[r2SCAN+rVV10] GaEt3 adsorbed on bare bixbyite Y2O3(111), coverage 0.52 per nm², intact: shortest C_ads–Y_surf bond distance = 2.83 Å, shortest Ga_ads–O_surf bond distance = 1.94 Å, largest adsorption-induced change in Ga-C bond length = 0.089 Å, largest adsorption-induced change in C-H bond length = 0.012 Å